Crystal	Space group	System	Theory	Result
CrMnIrSi (chromium manganese iridium silicide)	-	thin film exposing the (110) face, thickness ~8 Å, Nb replacing the outermost Cr atoms	PBEsol+DMFT	long-time d-shell moment in the paramagnet (maximum over sites) 2.898 μ_B; max. instantaneous d moment 3.221 μ_B
Ge4MnSe5	-	thin film exposing the (100) face, with a thickness of about 9 Å	PBEsol+DMFT	long-time d-shell moment in the paramagnet (maximum over sites) 4.789 μ_B; max. instantaneous d moment 4.812 μ_B
Co6Al5Ge	Cmmm	-	PBEsol+DMFT	long-time d-shell moment in the paramagnet (maximum over sites) 0.242 μ_B; max. instantaneous d moment 1.335 μ_B
Fe5Ge	P-3m1	-	PBEsol+DMFT	long-time d-shell moment in the paramagnet (maximum over sites) 2.350 μ_B; max. instantaneous d moment 2.626 μ_B
BaNb4O6 (barium niobium oxide)	P4/mmm	-	PBEsol+DMFT	long-time d-shell moment in the paramagnet (maximum over sites) 0.132 μ_B; max. instantaneous d moment 1.544 μ_B
Fe3AlSi2 (iron aluminum silicide)	P4/mmm	(110) surface, t_film = 5.8 Å	PBEsol+DMFT	long-time d-shell moment in the paramagnet (maximum over sites) 1.039 μ_B; max. instantaneous d moment 1.948 μ_B; quasi-particle mass in units of the bare band mass 1.957
FeLiO4Si	Pc	-	PBEsol+DMFT	long-time d-shell moment in the paramagnet (maximum over sites) 4.706 μ_B; max. instantaneous d moment 4.732 μ_B
Nb6SnSe8 (niobium tin selenide)	P-3	S-for-Se substitution (6-fold site), 1 of 16 replaced	PBEsol+DMFT	long-time d-shell moment in the paramagnet (maximum over sites) 0.056 μ_B; max. instantaneous d moment 1.669 μ_B
MnRhCoGe (manganese rhodium cobalt germanide)	F-43m	-	PBEsol+DMFT	long-time d-shell moment in the paramagnet (maximum over sites) 3.642 μ_B; max. instantaneous d moment 3.782 μ_B
CN3V2W2	Fmm2	-	PBEsol+DMFT	long-time d-shell moment in the paramagnet (maximum over sites) 0.103 μ_B; max. instantaneous d moment 1.689 μ_B
Mg-Fe-Pd compound MgFe2Pd9	P4/mmm	neutral missing Pd atom (site 1 of 4), supercell of 48 atoms	PBEsol+DMFT	long-time d-shell moment in the paramagnet (maximum over sites) 2.985 μ_B; max. instantaneous d moment 3.091 μ_B
NbCo2Te3 (niobium cobalt telluride)	P21/m	neutral missing Te atom (next to 3 Co and 2 Nb), supercell of 24 atoms	PBEsol+DMFT	long-time d-shell moment in the paramagnet (maximum over sites) 1.027 μ_B; max. instantaneous d moment 1.754 μ_B
Ni3In	P63/mmc	Al substituting for In, 1 in 6	PBEsol+DMFT	long-time d-shell moment in the paramagnet (maximum over sites) 0.178 μ_B; max. instantaneous d moment 1.003 μ_B
Ti4Cu2O	Fd-3m	Fe substituting for Ti (6-fold site), 1 in 16	PBEsol+DMFT	long-time d-shell moment in the paramagnet (maximum over sites) 1.608 μ_B; max. instantaneous d moment 2.300 μ_B
Mn8Si (manganese silicide)	I4/mmm	-	PBEsol+DMFT	long-time d-shell moment in the paramagnet (maximum over sites) 0.563 μ_B; max. instantaneous d moment 2.092 μ_B; quasi-particle mass in units of the bare band mass 1.717
WV2O6	P42/mnm	(100) surface, 4.6 Å film	PBEsol+DMFT	long-time d-shell moment in the paramagnet (maximum over sites) 1.905 μ_B; max. instantaneous d moment 2.161 μ_B
Ru-Fe-Rh-Ga compound RuFeRhGa	F-43m	-	PBEsol+DMFT	long-time d-shell moment in the paramagnet (maximum over sites) 2.813 μ_B; max. instantaneous d moment 2.985 μ_B
pyrite-type palladium pernitride	-	Y-for-Pd substitution, doped with 25% yttrium	PBEsol+DMFT	long-time d-shell moment in the paramagnet (maximum over sites) 0.019 μ_B; max. instantaneous d moment 0.937 μ_B
MoOCl3	C2	-	PBEsol+DMFT	long-time d-shell moment in the paramagnet (maximum over sites) 0.867 μ_B; max. instantaneous d moment 1.713 μ_B
Mg-Ir-Co-Al compound MgIrCoAl	F-43m	(110) surface, t_film = 12.6 Å	PBEsol+DMFT	long-time d-shell moment in the paramagnet (maximum over sites) 1.050 μ_B; max. instantaneous d moment 1.544 μ_B; quasi-particle mass in units of the bare band mass 2.672
ScFeSi (scandium iron silicide)	-	thin film exposing the (100) face, slab thickness of about 10 Å, surface indexed in the ordered cell	PBEsol+DMFT	long-time d-shell moment in the paramagnet (maximum over sites) 1.209 μ_B; max. instantaneous d moment 1.980 μ_B; quasi-particle mass in units of the bare band mass 1.655
TaNiSi (tantalum nickel silicide)	P-62m	As-for-Si substitution (next to 3 Ni and 6 Ta), doped with 11.1% arsenic	PBEsol+DMFT	long-time d-shell moment in the paramagnet (maximum over sites) 0.054 μ_B; max. instantaneous d moment 1.017 μ_B
WRh3	P63/mmc	Ta substituting for W, 1 in 6	PBEsol+DMFT	long-time d-shell moment in the paramagnet (maximum over sites) 0.096 μ_B; max. instantaneous d moment 1.278 μ_B
L21 Co2GeMn	-	-	PBEsol+DMFT	long-time d-shell moment in the paramagnet (maximum over sites) 3.402 μ_B; max. instantaneous d moment 3.581 μ_B
C4Si2Ta3Ti3	P-3m1	neutral N interstitial, supercell of 48 atoms	PBEsol+DMFT	long-time d-shell moment in the paramagnet (maximum over sites) 0.094 μ_B; max. instantaneous d moment 1.562 μ_B
CsCl-type MnNi	-	-	PBEsol+DMFT	long-time d-shell moment in the paramagnet (maximum over sites) 3.641 μ_B; max. instantaneous d moment 3.772 μ_B
Co-Ni-Cu compound Co4Ni3Cu3	P3m1	Al-for-Co substitution (site 3 of 4), doped with 25% aluminum	PBEsol+DMFT	long-time d-shell moment in the paramagnet (maximum over sites) 1.042 μ_B; max. instantaneous d moment 1.687 μ_B
Os-Al compound OsAl	-	thin film exposing the (110) face, thickness ~11 Å, Ru replacing the outermost Os atoms	PBEsol+DMFT	long-time d-shell moment in the paramagnet (maximum over sites) 0.190 μ_B; max. instantaneous d moment 1.460 μ_B; quasi-particle mass in units of the bare band mass 1.135
HfNi2As2 (hafnium nickel arsenide)	P-3m1	-	PBEsol+DMFT	long-time d-shell moment in the paramagnet (maximum over sites) 0.065 μ_B; max. instantaneous d moment 0.992 μ_B
BaIrNiAs2	I-4m2	(100) surface, 4.0 Å film	PBEsol+DMFT	long-time d-shell moment in the paramagnet (maximum over sites) 0.068 μ_B; max. instantaneous d moment 0.989 μ_B; quasi-particle mass in units of the bare band mass 1.072
Zr-Cr-Zn compound Zr2CrZn	P4/mmm	Fe-for-Cr substitution, 1 of 8 replaced	PBEsol+DMFT	long-time d-shell moment in the paramagnet (maximum over sites) 2.493 μ_B; max. instantaneous d moment 3.055 μ_B
layered perovskite distrontium ruthenate	-	-	PBEsol+DMFT	long-time d-shell moment in the paramagnet (maximum over sites) 0.849 μ_B; max. instantaneous d moment 1.735 μ_B; quasi-particle mass in units of the bare band mass 1.938